We ran r²SCAN on an O atom (bonded to 1 Ga and 3 Zn; 2.90 Å from the defect) at an O vacancy holding one H (charge +1; as H on metal; the missing O was bonded to 4 Zn; nearest metals Zn at 1.7 Å, Zn at 2.1 Å, Zn at 2.7 Å, Zn at 2.7 Å and Ga at 3.2 Å) in a-GaZnO (Ga:Zn = 1:5) (remark: not checked against measurements; a learned potential made the glass; without the cell's charged background, about 0.2 eV higher per unit of positive charge; with the core hole its sign may differ) and found that its O 1s BE shift (initial state only) vs. mean O BE of the defect-free film is -0.27 eV and its initial-state contribution to the O 1s binding energy shift, referenced to the same atom with no defect present is -0.02 eV.
We ran r²SCAN on an O atom (bonded to 3 Ga; 3.03 Å from the defect) at an O vacancy (charge 0; the missing O was bonded to 2 In and 2 Zn; nearest metals In at 1.7 Å, Zn at 2.1 Å, In at 2.2 Å, Zn at 2.6 Å and Ga at 3.2 Å) in a-In–Ga–Zn–O with cation ratio In:Ga:Zn = 3:1:1 (remark: not checked against measurements; a learned potential made the glass; with the core hole its sign may differ) and found that its O 1s BE shift (initial state only) vs. mean O BE of the defect-free film is 0.85 eV and its initial-state contribution to the O 1s binding energy shift, referenced to the same atom with no defect present is 0.12 eV.
When an O atom (bonded to 1 In and 2 Ga; 2.54 Å from the defect) at an O vacancy (charge 0; the missing O was bonded to 2 In and 2 Ga; nearest metals In at 1.9 Å, Ga at 2.2 Å, In at 2.3 Å, Ga at 2.4 Å and In at 2.9 Å) in a-In–Ga–Zn–O with cation ratio In:Ga:Zn = 3:2:1 is calculated with r²SCAN (remark: not checked against measurements; a learned potential made the glass; with the core hole its sign may differ), the O 1s BE shift (initial state only) vs. mean O BE of the defect-free film is 0.03 eV and the initial-state contribution to the O 1s binding energy shift, referenced to the same atom with no defect present is 0.17 eV.
We ran r²SCAN on an O atom (bonded to 1 In and 2 Ga; 3.21 Å from the defect) at interstitial H (charge -1; as H on metal; nearest metals In at 1.7 Å, Ga at 2.9 Å, In at 2.9 Å, Ga at 3.4 Å and Ga at 3.5 Å) in low-density non-crystalline InGaZnO4 (mass density 5.53 g/cm³) (remark: not checked against measurements; a learned potential made the glass; usually not the lowest form at this charge; includes a lasting rearrangement of the glass; without the cell's charged background, about 0.2 eV higher per unit of positive charge; with the core hole its sign may differ) and found that its O 1s BE shift (initial state only) vs. mean O BE of the defect-free film is 0.10 eV and its initial-state contribution to the O 1s binding energy shift, referenced to the same atom with no defect present is 0.03 eV.
When an O atom (bonded to 2 Ga and 1 Zn; 2.52 Å from the defect) at an O vacancy holding one H (charge -1; as H on metal; the missing O was bonded to 1 In and 2 Ga; nearest metals Ga at 1.5 Å, Ga at 1.7 Å, In at 2.7 Å, Zn at 3.1 Å and In at 3.5 Å) in a-In–Ga–Zn–O with cation ratio In:Ga:Zn = 1:3:2 is calculated with r²SCAN (remark: not checked against measurements; a learned potential made the glass; metals trap two of the electrons, and in HSE06 such forms are almost never as stable as charge +1; without the cell's charged background, about 0.2 eV higher per unit of positive charge; with the core hole its sign may differ), the O 1s BE shift (initial state only) vs. mean O BE of the defect-free film is 0.13 eV and the initial-state contribution to the O 1s binding energy shift, referenced to the same atom with no defect present is -0.53 eV.
When an O atom (bonded to 2 In, 1 Ga and 1 Zn; 3.88 Å from the defect) at interstitial H (charge +1; as a hydroxyl; nearest metals Ga at 2.3 Å, Ga at 2.5 Å, Ga at 2.6 Å, In at 2.7 Å and In at 3.5 Å) in a-In–Ga–Zn–O with cation ratio In:Ga:Zn = 2:2:1 is calculated with r²SCAN (remark: not checked against measurements; a learned potential made the glass; includes a lasting rearrangement of the glass; without the cell's charged background, about 0.2 eV higher per unit of positive charge; with the core hole its sign may differ), the O 1s BE shift (initial state only) vs. mean O BE of the defect-free film is 0.05 eV and the initial-state contribution to the O 1s binding energy shift, referenced to the same atom with no defect present is 0.04 eV.
We ran r²SCAN on an O atom (bonded to 3 Ga; 3.19 Å from the defect) at interstitial H (charge -1; as a hydroxyl; nearest metals Ga at 2.4 Å, Ga at 2.7 Å, Ga at 3.6 Å, Ga at 3.7 Å and Ga at 3.7 Å) in a-Ga2O3 (remark: not checked against measurements; a learned potential made the glass; metals trap two of the electrons, and in HSE06 such forms are almost never as stable as charge +1; without the cell's charged background, about 0.2 eV higher per unit of positive charge; with the core hole its sign may differ) and found that its O 1s BE shift (initial state only) vs. mean O BE of the defect-free film is -0.05 eV and its initial-state contribution to the O 1s binding energy shift, referenced to the same atom with no defect present is 0.14 eV.
We ran r²SCAN on an O atom (bonded to 1 In and 3 Zn; 2.60 Å from the defect) at an O vacancy holding two H (charge +2; as one H on metal and a hydroxyl; the missing O was bonded to 3 In; nearest metals In at 2.1 Å, In at 2.2 Å, In at 2.9 Å, Zn at 3.5 Å and In at 3.6 Å) in a-InZnO (In:Zn = 1:5) (remark: not checked against measurements; a learned potential made the glass; without the cell's charged background, about 0.2 eV higher per unit of positive charge; with the core hole its sign may differ) and found that its O 1s BE shift (initial state only) vs. mean O BE of the defect-free film is 0.24 eV and its initial-state contribution to the O 1s binding energy shift, referenced to the same atom with no defect present is -0.03 eV.
We ran r²SCAN on an O atom (bonded to 3 In; 2.87 Å from the defect) at interstitial H (charge +1; as a hydroxyl; nearest metals In at 2.7 Å, In at 2.7 Å, In at 2.8 Å, In at 2.8 Å and In at 2.9 Å) in a-In–Ga–Zn–O with cation ratio In:Ga:Zn = 10:1:1 (remark: not checked against measurements; a learned potential made the glass; without the cell's charged background, about 0.2 eV higher per unit of positive charge; with the core hole its sign may differ) and found that its O 1s BE shift (initial state only) vs. mean O BE of the defect-free film is 0.21 eV and its initial-state contribution to the O 1s binding energy shift, referenced to the same atom with no defect present is 0.13 eV.
We ran r²SCAN on an O atom (bonded to 2 In and 1 Ga; to 3 In and 1 Ga without the defect; 2.29 Å from the defect) at an O vacancy (charge 0; the missing O was bonded to 1 In and 2 Ga; nearest metals Ga at 1.7 Å, Ga at 1.7 Å, In at 2.5 Å, In at 2.9 Å and Ga at 3.2 Å) in a-InGaO (In:Ga = 1:1) (remark: not checked against measurements; a learned potential made the glass; with the core hole its sign may differ) and found that its O 1s BE shift (initial state only) vs. mean O BE of the defect-free film is -0.38 eV and its initial-state contribution to the O 1s binding energy shift, referenced to the same atom with no defect present is -0.67 eV.
We ran r²SCAN on an O atom (bonded to 4 Zn; 3.72 Å from the defect) at an O vacancy holding two H (charge 0; as two H on metals; the missing O was bonded to 2 In and 2 Zn; nearest metals Zn at 1.9 Å, Zn at 2.3 Å, In at 2.4 Å, In at 2.6 Å and Zn at 2.7 Å) in amorphous In-Zn oxide (In:Zn = 1:3) (remark: not checked against measurements; a learned potential made the glass; includes a lasting rearrangement of the glass; with the core hole its sign may differ) and found that its O 1s BE shift (initial state only) vs. mean O BE of the defect-free film is 0.59 eV and its initial-state contribution to the O 1s binding energy shift, referenced to the same atom with no defect present is 0.10 eV.
We ran r²SCAN on an O atom (bonded to 2 Ga and 1 Zn; 3.01 Å from the defect) at an O vacancy (charge 0; the missing O was bonded to 2 Ga and 1 Zn; nearest metals Ga at 1.5 Å, Ga at 1.8 Å, Ga at 3.2 Å, Zn at 3.3 Å and Zn at 3.4 Å) in a-In–Ga–Zn–O with cation ratio In:Ga:Zn = 1:1:2 (remark: not checked against measurements; a learned potential made the glass; includes a lasting rearrangement of the glass; with the core hole its sign may differ) and found that its O 1s BE shift (initial state only) vs. mean O BE of the defect-free film is -0.28 eV and its initial-state contribution to the O 1s binding energy shift, referenced to the same atom with no defect present is -0.04 eV.
When an O atom (bonded to 3 In and 1 Zn; 2.82 Å from the defect) at an O vacancy holding one H (charge +1; as H on metal; the missing O was bonded to 4 In; nearest metals In at 2.2 Å, In at 2.3 Å, In at 2.5 Å, In at 2.7 Å and Zn at 2.9 Å) in a-InZnO (In:Zn = 5:1) is calculated with r²SCAN (remark: not checked against measurements; a learned potential made the glass; without the cell's charged background, about 0.2 eV higher per unit of positive charge; with the core hole its sign may differ), the O 1s BE shift (initial state only) vs. mean O BE of the defect-free film is -0.14 eV and the initial-state contribution to the O 1s binding energy shift, referenced to the same atom with no defect present is 0.15 eV.
We ran r²SCAN on an O atom (bonded to 1 In and 3 Zn; to 1 In, 1 Ga and 2 Zn without the defect; 3.92 Å from the defect) at an O vacancy holding two H (charge +2; as one H on metal and a hydroxyl; the missing O was bonded to 1 In, 1 Ga and 2 Zn; nearest metals Ga at 1.8 Å, Zn at 2.1 Å, In at 2.5 Å, Zn at 2.9 Å and Zn at 3.5 Å) in a-In–Ga–Zn–O with cation ratio In:Ga:Zn = 4:2:3 (remark: not checked against measurements; a learned potential made the glass; without the cell's charged background, about 0.2 eV higher per unit of positive charge; with the core hole its sign may differ) and found that its O 1s BE shift (initial state only) vs. mean O BE of the defect-free film is -0.15 eV and its initial-state contribution to the O 1s binding energy shift, referenced to the same atom with no defect present is 0.42 eV.
We ran r²SCAN on an O atom (bonded to 3 In and 1 Ga; 3.89 Å from the defect) at an O vacancy holding one H (charge -1; as H on metal; the missing O was bonded to 3 In and 1 Ga; nearest metals Ga at 2.3 Å, In at 2.3 Å, In at 2.4 Å, In at 2.5 Å and Zn at 3.1 Å) in a-In–Ga–Zn–O with cation ratio In:Ga:Zn = 1:2:1 (remark: not checked against measurements; a learned potential made the glass; it may ionize in a larger cell; metals trap two of the electrons, and in HSE06 such forms are almost never as stable as charge +1; includes a lasting rearrangement of the glass; without the cell's charged background, about 0.2 eV higher per unit of positive charge; with the core hole its sign may differ) and found that its O 1s BE shift (initial state only) vs. mean O BE of the defect-free film is -0.17 eV and its initial-state contribution to the O 1s binding energy shift, referenced to the same atom with no defect present is -0.02 eV.
When an O atom (bonded to 3 Ga and 1 Zn; to 2 Ga and 1 Zn without the defect; 3.66 Å from the defect) at an O vacancy holding two H (charge +2; as one H on metal and a hydroxyl; the missing O was bonded to 2 Ga and 2 Zn; nearest metals Ga at 1.8 Å, Zn at 2.6 Å, Zn at 2.9 Å, Ga at 3.0 Å and Zn at 3.1 Å) in a-GaZnO (Ga:Zn = 1:1) is calculated with r²SCAN (remark: not checked against measurements; a learned potential made the glass; without the cell's charged background, about 0.2 eV higher per unit of positive charge; with the core hole its sign may differ), the O 1s BE shift (initial state only) vs. mean O BE of the defect-free film is 0.60 eV and the initial-state contribution to the O 1s binding energy shift, referenced to the same atom with no defect present is 0.52 eV.
When an O atom (bonded to 2 In and 2 Zn; 2.57 Å from the defect) at an O vacancy holding one H (charge +1; as H on metal; the missing O was bonded to 3 In and 1 Zn; nearest metals Zn at 2.0 Å, In at 2.2 Å, In at 2.5 Å, In at 2.5 Å and In at 3.6 Å) in a-In–Ga–Zn–O with cation ratio In:Ga:Zn = 3:1:2 is calculated with r²SCAN (remark: not checked against measurements; a learned potential made the glass; without the cell's charged background, about 0.2 eV higher per unit of positive charge; with the core hole its sign may differ), the O 1s BE shift (initial state only) vs. mean O BE of the defect-free film is 0.46 eV and the initial-state contribution to the O 1s binding energy shift, referenced to the same atom with no defect present is 0.42 eV.
When an O atom (bonded to 1 In and 3 Zn; 3.16 Å from the defect) at an O vacancy (charge 0; the missing O was bonded to 1 In and 2 Zn; nearest metals Zn at 1.6 Å, Zn at 1.7 Å, In at 1.9 Å, Zn at 3.0 Å and Zn at 3.0 Å) in amorphous In-Ga-Zn oxide (In:Ga:Zn = 1:3:6) is calculated with r²SCAN (remark: not checked against measurements; a learned potential made the glass; with the core hole its sign may differ), the O 1s BE shift (initial state only) vs. mean O BE of the defect-free film is 0.06 eV and the initial-state contribution to the O 1s binding energy shift, referenced to the same atom with no defect present is -0.14 eV.
We ran r²SCAN on an O atom (bonded to 2 In and 1 Ga; 2.92 Å from the defect) at an O vacancy holding one H (charge -1; as H on metal; the missing O was bonded to 3 In and 1 Ga; nearest metals In at 1.6 Å, In at 1.7 Å, In at 2.5 Å, In at 3.3 Å and In at 3.4 Å) in amorphous In-Ga-Zn oxide (In:Ga:Zn = 4:1:1) (remark: not checked against measurements; a learned potential made the glass; it may ionize in a larger cell; metals trap two of the electrons, and in HSE06 such forms are almost never as stable as charge +1; without the cell's charged background, about 0.2 eV higher per unit of positive charge; with the core hole its sign may differ) and found that its O 1s BE shift (initial state only) vs. mean O BE of the defect-free film is 0.20 eV and its initial-state contribution to the O 1s binding energy shift, referenced to the same atom with no defect present is 0.10 eV.
We ran r²SCAN on an O atom (bonded to 2 Ga and 1 Zn; 2.77 Å from the defect) at an O vacancy (charge 0; the missing O was bonded to 1 In and 2 Ga; nearest metals In at 1.1 Å, Ga at 1.5 Å, Ga at 3.2 Å, Ga at 3.3 Å and Ga at 3.4 Å) in a-In–Ga–Zn–O with cation ratio In:Ga:Zn = 1:4:1 (remark: not checked against measurements; a learned potential made the glass; includes a lasting rearrangement of the glass; with the core hole its sign may differ) and found that its O 1s BE shift (initial state only) vs. mean O BE of the defect-free film is 0.23 eV and its initial-state contribution to the O 1s binding energy shift, referenced to the same atom with no defect present is -0.51 eV.
We ran r²SCAN on an O atom (bonded to 3 In and 1 Zn; 2.46 Å from the defect) at an O vacancy (charge +2; the missing O was bonded to 2 In, 1 Ga and 1 Zn; nearest metals Ga at 2.1 Å, Zn at 2.4 Å, In at 2.4 Å, In at 2.6 Å and Ga at 3.2 Å) in a-In–Ga–Zn–O with cation ratio In:Ga:Zn = 2:1:2 (remark: not checked against measurements; a learned potential made the glass; without the cell's charged background, about 0.2 eV higher per unit of positive charge; with the core hole its sign may differ) and found that its O 1s BE shift (initial state only) vs. mean O BE of the defect-free film is 0.43 eV and its initial-state contribution to the O 1s binding energy shift, referenced to the same atom with no defect present is 0.32 eV.
When an O atom (bonded to 2 In and 2 Zn; 3.80 Å from the defect) at interstitial H (charge +1; as a hydroxyl; nearest metals Zn at 2.4 Å, Zn at 2.6 Å, Zn at 2.6 Å, In at 2.7 Å and In at 2.8 Å) in a-InZnO (In:Zn = 1:2) is calculated with r²SCAN (remark: not checked against measurements; a learned potential made the glass; without the cell's charged background, about 0.2 eV higher per unit of positive charge; with the core hole its sign may differ), the O 1s BE shift (initial state only) vs. mean O BE of the defect-free film is 0.41 eV and the initial-state contribution to the O 1s binding energy shift, referenced to the same atom with no defect present is 0.16 eV.
We ran PBEsol on HSE06 geometries on the model's only O atom bonded to two In, one Hf and one Zn in the amorphous InGaZnO4 in a stack of amorphous HfO2 on an amorphous InGaZnO4 substrate (remark: atoms' shifts narrowly missed their lab check; one small model of the interface) and found that its O 1s initial-state CLS with respect to the average line position in the a-InGaZnO4 interior is -0.30 eV.
We ran PBEsol on HSE06+D3(BJ) geometries on the model's only O atom bonded to one H and one Hf in the amorphous HfO2 in a stack of amorphous HfO2 on monolayer WSe2 (remark: atoms' shifts narrowly missed their lab check; one small model of the interface) and found that its O 1s initial-state CLS with respect to the average line position in the a-HfO2 interior is -0.76 eV.